{"formula": "Ir3Pt", "sg": "#166", "xc": "GGA-PBEsol", "volume per atom [Å³/atom]": 14.3}
{"formula": "ordered BaSe0.6S0.2Te0.2", "sg": "#8", "xc": "HSE", "volume per atom [Å³/atom]": 37.2}
{"formula": "Sr2AgO2Br", "sg": "#166", "xc": "HSE", "volume per atom [Å³/atom]": 23.3}
{"formula": "Sr2TiSnO6", "sg": "Fm-3m", "xc": "GGA-PBEsol", "volume per atom [Å³/atom]": 12.6}